Simulation summary

Within HSE03, tantalum chromium carbide (Ta₃CrC₄) (P4/mmm, #123) is found to have a DOS within ~0.4 eV of EF of 0.256 states/eV per atom, a spin polarisation near the Fermi level of 17.19 % and a maximum site-projected spin moment of 2.477 μ_B. A neutral N vacancy in Ti6CN2O3 (P-1) (36-atom cell) was studied in HISS, where its DOS within ~0.4 eV of EF equals 0.333 states/eV per atom. Within GFN1-xTB (tight binding), Ge₃Si₄C₃ (Cm, #8) is found to have a DOS within ~0.4 eV of EF of 0.211 states/eV per atom. The neutral nitrogen vacancy (V(N)) in lanthanum nitride (LaN₂) (I4/mmm, #139) (cell size N_atoms = 24) was studied in DFT (r2SCAN), where its DOS within ~0.4 eV of EF equals 0.507 states/eV per atom. Within BEEF-vdW, nitrogen-site phosphorus (P(N)) (next to 6 Hf) in hafnium titanium vanadium nitride (Hf₂Ti₂VN₅) (R3̄m, #166) (20% P substitution) is found to have a DOS within ~0.4 eV of EF of 0.567 states/eV per atom. Cs₂WOBr₅ (I4mm, #107) was studied in DFT-PBEsol (remark: doubtful: the average over energy may be far from the value at the Fermi level itself, and can even change the other way), where its DOS within ~0.4 eV of EF equals 0.275 states/eV per atom. Within DFT-PBEsol, IrRh₅Sn₈ intermetallic (P1̄, #2) is found to have a DOS within ~0.4 eV of EF of 0.542 states/eV per atom and a mixing energy relative to Rh₃Sn₄ and Ir₃Sn₄ in the C2/m structure of -1.768 meV atom⁻¹. Within r2SCAN+SOC, Ag substituting for Pt in Pt2ZnGa2 (P-3m1) (16.7% Ag) is found to have a DOS within ~0.4 eV of EF of 0.246 states/eV per atom. Within AM05, nitrogen-site arsenic (As(N)) (site 3 of 5) in InGa₅N₅Sb (P3m1, #156) (sublattice concentration 1/15) is found to have a DOS within ~0.4 eV of EF of 0.127 states/eV per atom. Ga substituting for Al (site 2 of 3) in La2Ag3CuAl4 (P-4m2) (5% Ga) was studied in hybrid DFT (HSE06), where its DOS within ~0.4 eV of EF equals 0.511 states/eV per atom. Within DFT (r2SCAN), Zr substituting for Y in LaYRu2Si2 (P4mm) (1 in 4) is found to have a DOS within ~0.4 eV of EF of 0.600 states/eV per atom. Within DFT (r2SCAN), indium-site magnesium (Mg(In)) (site 2 of 2) in Sc₁₂ZnIn₃ intermetallic (P4/mmm, #123) (sublattice concentration 1/6) is found to have a DOS within ~0.4 eV of EF of 1.370 states/eV per atom. ScAuAl (P-62c) was studied in r2SCAN+D3(BJ)-ATM, where its DOS within ~0.4 eV of EF equals 0.418 states/eV per atom. Within DFT (r2SCAN), silicon-site lead (Pb(Si)) (site 1 of 3) in ordered BaMg₀.₅Zn₁.₅Si₂ (P4̄m2, #115) (5% Pb substitution) (remark: doubtful) is found to have a DOS within ~0.4 eV of EF of 0.198 states/eV per atom. Within DFT (r2SCAN), Hf3ZrBi2P2 (P3m1) is found to have a DOS within ~0.4 eV of EF of 0.300 states/eV per atom. Within DFT (r2SCAN), Mo substituting for W in WIr3 (Pm-3m) (1 in 8) is found to have a DOS within ~0.4 eV of EF of 0.731 states/eV per atom.